DFT results

- Hf2Au (space group I4/mmm, #139): SevenNet-l3i5 (machine-learned potential) lowest zone-center optical phonon frequency (negative if imaginary) 73.69 cm^-1
- YAu2Tl (space group Fm-3m, #225): PBEsol lowest zone-center optical phonon frequency (negative if imaginary) 70.00 cm^-1
- ZnTiCSe (space group R3m, #160): SevenNet-l3i5 (machine-learned potential) lowest zone-center optical phonon frequency (negative if imaginary) 82.56 cm^-1
- TiAl2 (space group Cmmm), +0.75% uniaxial strain along [001]: MEAM (force field) lowest zone-center optical phonon frequency (negative if imaginary) 184.7 cm^-1
- MgZnO2 (space group P3m1), +3% biaxial strain in the (11-20) plane, other dimensions held: LDA lowest zone-center optical phonon frequency (negative if imaginary) 126.1 cm^-1
- Mg3O2S (space group P-3m1, #164): WC lowest zone-center optical phonon frequency (negative if imaginary) 177.6 cm^-1
- Ni3Sn2Sb2 (space group C2/m): PET-OMat-S (machine-learned potential) lowest zone-center optical phonon frequency (negative if imaginary) 84.82 cm^-1
- t-ZrO2, (110) biaxial strain, ε = -2%: PBEsol lowest zone-center optical phonon frequency (negative if imaginary) 138.5 cm^-1, average high-frequency dielectric constant 5.652, n_∞ (orientational average) 2.377; vs measured: ZrO2 (tetragonal, P42/nmc): refractive index 2.05 (film, visible region, approximate); unstrained ZrO2 (tetragonal, P42/nmc): electronic permittivity 4.9 (orientation average)